First-principles data

The point defect Zn_Co (3-fold site) in Mn2Co21B6 in Fm-3m, cubic (1/21 substitution) was studied in PBEsol+DMFT, where its max. long-lived d moment (PM state) equals 3.552 Bohr magnetons and its maximum short-time (τ = 0) d-shell moment equals 3.719 Bohr magnetons.
Within PBEsol+DMFT, Mn4FeAl5 in P4/mmm, tetragonal is found to have a max. long-lived d moment (PM state) of 2.269 Bohr magnetons and a maximum short-time (τ = 0) d-shell moment of 2.766 Bohr magnetons.
Within PBEsol+DMFT, the (010) surface plane of CsVSSe2 in P-1, triclinic (13.1-Å-thick slab) is found to have a max. long-lived d moment (PM state) of 1.428 Bohr magnetons and a maximum short-time (τ = 0) d-shell moment of 2.171 Bohr magnetons.
A free-standing 2D crystal of WMoSTe3 in P2_1/m, monoclinic (2 layers thick) was studied in PBEsol+DMFT, where its max. long-lived d moment (PM state) equals 0.000 Bohr magnetons and its maximum short-time (τ = 0) d-shell moment equals 1.771 Bohr magnetons.
ZrNbFe2P2 in Pmn2_1, orthorhombic was studied in PBEsol+DMFT, where its max. long-lived d moment (PM state) equals 0.223 Bohr magnetons, its maximum short-time (τ = 0) d-shell moment equals 1.713 Bohr magnetons and its effective mass enhancement equals 1.300.
Within PBEsol+DMFT, Mn2Fe4CoNi2Pd3 in Pmm2 is found to have a max. long-lived d moment (PM state) of 3.612 Bohr magnetons and a maximum short-time (τ = 0) d-shell moment of 3.755 Bohr magnetons.
The point defect Fe_Cd in alpha-CdP2 (x_Fe = 12.5%) was studied in PBEsol+DMFT, where its max. long-lived d moment (PM state) equals 3.802 Bohr magnetons and its maximum short-time (τ = 0) d-shell moment equals 3.846 Bohr magnetons.
Within PBEsol+DMFT, NbSe2 in Cm is found to have a max. long-lived d moment (PM state) of 0.278 Bohr magnetons, a maximum short-time (τ = 0) d-shell moment of 1.712 Bohr magnetons and an effective mass enhancement of 1.196.
Within PBEsol+DMFT, Mn2Co2Ni5 in C2/m, monoclinic is found to have a max. long-lived d moment (PM state) of 3.449 Bohr magnetons and a maximum short-time (τ = 0) d-shell moment of 3.633 Bohr magnetons.
Within PBEsol+DMFT, VPd6Sb in P4/mmm, tetragonal is found to have a max. long-lived d moment (PM state) of 1.927 Bohr magnetons and a maximum short-time (τ = 0) d-shell moment of 2.536 Bohr magnetons.
Sc3NiZn2 in P2/m was studied in PBEsol+DMFT, where its max. long-lived d moment (PM state) equals 0.068 Bohr magnetons, its maximum short-time (τ = 0) d-shell moment equals 1.021 Bohr magnetons and its effective mass enhancement equals 1.047.
Within PBEsol+DMFT, La4CoBi2 in I4/mmm, tetragonal is found to have a max. long-lived d moment (PM state) of 0.038 Bohr magnetons, a maximum short-time (τ = 0) d-shell moment of 1.389 Bohr magnetons and an effective mass enhancement of 1.028.
The (110) surface of Fe3Al2B2 in Cmmm (8.5 Å film) was studied in PBEsol+DMFT, where its max. long-lived d moment (PM state) equals 1.524 Bohr magnetons, its maximum short-time (τ = 0) d-shell moment equals 2.183 Bohr magnetons and its effective mass enhancement equals 2.434.
Within PBEsol+DMFT, the point defect Ru_Ga in wurtzite GaAs (1/24 substitution) is found to have a max. long-lived d moment (PM state) of 0.406 Bohr magnetons and a maximum short-time (τ = 0) d-shell moment of 1.442 Bohr magnetons.
The (001) surface of MnGaSn in I4/mmm (12.2 Å film) was studied in PBEsol+DMFT, where its max. long-lived d moment (PM state) equals 2.621 Bohr magnetons and its maximum short-time (τ = 0) d-shell moment equals 3.030 Bohr magnetons.
Within PBEsol+DMFT, BaNi2V2O8 in R-3, rhombohedral is found to have a max. long-lived d moment (PM state) of 1.836 Bohr magnetons and a maximum short-time (τ = 0) d-shell moment of 1.886 Bohr magnetons.
The point defect Mo_W in VW2CN2 in P-6m2, hexagonal (1/8 substitution) was studied in PBEsol+DMFT, where its max. long-lived d moment (PM state) equals 0.145 Bohr magnetons and its maximum short-time (τ = 0) d-shell moment equals 1.707 Bohr magnetons.
Within PBEsol+DMFT, the point defect Ni_Ge in Cu2Sb-type MnAlGe (x_Ni = 25%) is found to have a max. long-lived d moment (PM state) of 1.946 Bohr magnetons and a maximum short-time (τ = 0) d-shell moment of 2.593 Bohr magnetons.
Ti3TaRu2 in P4/mmm was studied in PBEsol+DMFT, where its max. long-lived d moment (PM state) equals 0.069 Bohr magnetons and its maximum short-time (τ = 0) d-shell moment equals 1.590 Bohr magnetons.
Within PBEsol+DMFT, Li2MgMnF6 in R3, rhombohedral is found to have a max. long-lived d moment (PM state) of 4.918 Bohr magnetons and a maximum short-time (τ = 0) d-shell moment of 4.926 Bohr magnetons.
Within PBEsol+DMFT, V5Co8 in R-3m is found to have a max. long-lived d moment (PM state) of 0.554 Bohr magnetons, a maximum short-time (τ = 0) d-shell moment of 1.897 Bohr magnetons and an effective mass enhancement of 1.585.
Co5Pd3 in I4/mmm, tetragonal was studied in PBEsol+DMFT, where its max. long-lived d moment (PM state) equals 1.624 Bohr magnetons and its maximum short-time (τ = 0) d-shell moment equals 1.895 Bohr magnetons.
Within PBEsol+DMFT, CrPd6Ga in P4/mmm, tetragonal is found to have a max. long-lived d moment (PM state) of 4.011 Bohr magnetons and a maximum short-time (τ = 0) d-shell moment of 4.157 Bohr magnetons.
Ga substituting for Si in ZrNi2Si2 in I4/mmm (25% Ga) was studied in PBEsol+DMFT, where its max. long-lived d moment (PM state) equals 0.088 Bohr magnetons and its maximum short-time (τ = 0) d-shell moment equals 0.978 Bohr magnetons.